| Compound | Space group | Functional | Theoretical band gap [eV] |
|---|---|---|---|
| SrSnS$_{2}$ (strontium tin sulfide) | No. 166 | hybrid DFT (HSE06) | 1.85 |